Simulation summary

compound; space group; system; method; DOS near EF (about ±0.4 eV) [states/eV per atom]; electron spin polarization in an energy window around EF [%]; total spin moment per cell [μ_B]; largest single-site spin moment (m_max) [μ_B]
tetragonal Mn3Fe3Pt2Ni2; P4mm, no. 99; aluminum incorporated on the iron sublattice (next to 8 Fe and 4 Mn), x_Al = 16.7%; DFT-r2SCAN; 0.534; -31.18; 39.85; 3.802